Task: estimate the r²SCAN result for Mg3Al3N5 (R3m).
Answer: hydrostatic piezoelectric coefficient d_h 1.4 pC/N, minimum principal piezoelectric strain coefficient for a field along the polar axis -1.1 pC/N, maximum shear-mode piezoelectric charge coefficient 4.0 pC/N and maximum thickness-shear electromechanical coupling coefficient k² 1.9 %

Task: estimate the r²SCAN result for Zn(OH)2·H2O (Cc).
Answer: hydrostatic piezoelectric coefficient d_h 6.2 pC/N, maximum shear-mode piezoelectric charge coefficient 12.4 pC/N and maximum thickness-shear electromechanical coupling coefficient k² 5.4 %

Q: What does r²SCAN give for tetragonal TiSnO3?
A: The hydrostatic piezoelectric coefficient d_h is 28.7 pC/N, the minimum principal piezoelectric strain coefficient for a field along the polar axis is -1.7 pC/N, the maximum shear-mode piezoelectric charge coefficient is 174.5 pC/N and the maximum thickness-shear electromechanical coupling coefficient k² is 53.5 %.

Q: What does r²SCAN give for Si2C5 (Pna21)?
A: The hydrostatic piezoelectric coefficient d_h is 24.5 pC/N, the minimum principal piezoelectric strain coefficient for a field along the polar axis is 3.2 pC/N, the maximum shear-mode piezoelectric charge coefficient is 17.9 pC/N and the maximum thickness-shear electromechanical coupling coefficient k² is 7.3 %.